rev-vdW-DF2 run on H-terminated Si(100)-(2×1) (one H per dimer atom), band of the Si-H stretch of SiH bonded to three Si (2 modes per cell) at the reacting site before the step Si-H* + HfCp(NMe2)3 → Si-Hf(C5H5)(NMe2)2* + HNMe2, cell area 1.2 nm² finished: harmonic band position averaged over modes with intensities as weights = 2081 1/cm